Computed values

[r²SCAN] MoGdO₄F (#14): root mean square displacement (RMSD) of O along the crystallographic a axis at 298 K = 0.112 angstrom, rms displacement of O along the b axis at 298 K = 0.108 angstrom, root mean square atomic displacement (O, ∥ c, 298 K) = 0.108 angstrom, root mean square displacement (RMSD) of F along the crystallographic a axis at 298 K = 0.118 angstrom, rms displacement of F along the b axis at 298 K = 0.103 angstrom, root mean square atomic displacement (F, ∥ c, 298 K) = 0.101 angstrom
[r²SCAN] Na2ThF6 (P321): root mean square atomic displacement (Na, ∥ c, 298 K) = 0.226 angstrom, r.m.s. amplitude of thermal vibration of Na transverse to the c-axis at T = 298 K = 0.116 angstrom, root mean square atomic displacement (Th, ∥ c, 298 K) = 0.066 angstrom, r.m.s. amplitude of thermal vibration of Th transverse to the c-axis at T = 298 K = 0.093 angstrom, root mean square atomic displacement (F, ∥ c, 298 K) = 0.128 angstrom, r.m.s. amplitude of thermal vibration of F transverse to the c-axis at T = 298 K = 0.127 angstrom